DFT results

compound & space group & theory & result \\
\hline
Mo5B3 & I4/mcm & r2SCAN meta-GGA & shortest B–B distance 1.95 Å; minimum molybdenum–boron bond distance d_min 2.32 Å \\
TlNpS2O8 & C2/m & r2SCAN meta-GGA & minimum sulfur–oxygen bond distance d_min 1.45 Å; minimum neptunium–oxygen bond distance d_min 2.41 Å; minimum thallium–oxygen bond distance d_min 2.96 Å \\
Pd6Si2B & P-62m & r2SCAN meta-GGA & minimum palladium–boron bond distance d_min 2.26 Å; minimum palladium–silicon bond distance d_min 2.54 Å \\
InNi12Mn3 & P4/mmm & r2SCAN meta-GGA & shortest Ni–Ni distance 2.49 Å; minimum manganese–nickel bond distance d_min 2.50 Å; minimum nickel–indium bond distance d_min 2.54 Å \\
C13H14AgClN2O4S2 & P-1 & r2SCAN+rVV10 & minimum carbon–hydrogen bond distance d_min 1.08 Å; minimum carbon–nitrogen bond distance d_min 1.34 Å; minimum oxygen–chlorine bond distance d_min 1.44 Å; minimum carbon–sulfur bond distance d_min 1.74 Å; minimum silver–nitrogen bond distance d_min 2.18 Å \\
Ga4Mg3Ca & P4/mmm & r2SCAN meta-GGA & minimum magnesium–gallium bond distance d_min 2.86 Å; minimum calcium–gallium bond distance d_min 3.06 Å \\
Ga4Pt4Sc3 & Immm & r2SCAN meta-GGA & minimum platinum–gallium bond distance d_min 2.51 Å; minimum scandium–platinum bond distance d_min 2.86 Å \\
HfGa2Cl6 & P-31m & r2SCAN+rVV10 & minimum hafnium–chlorine bond distance d_min 2.46 Å; minimum gallium–chlorine bond distance d_min 2.95 Å \\
ZrAuZn & P-62m & r2SCAN meta-GGA & minimum gold–zinc bond distance d_min 2.65 Å; minimum zirconium–gold bond distance d_min 2.86 Å \\
TiPtLi4O6 & C2 & r2SCAN meta-GGA & minimum titanium–oxygen bond distance d_min 1.97 Å; minimum platinum–oxygen bond distance d_min 2.03 Å; minimum lithium–oxygen bond distance d_min 2.06 Å \\
Pu3CaK2O12 & C2/m & r2SCAN meta-GGA & minimum plutonium–oxygen bond distance d_min 1.76 Å; minimum calcium–oxygen bond distance d_min 2.50 Å; minimum potassium–oxygen bond distance d_min 2.58 Å \\
PtZr2Si & Amm2 & r2SCAN meta-GGA & minimum platinum–silicon bond distance d_min 2.53 Å; minimum zirconium–silicon bond distance d_min 2.76 Å \\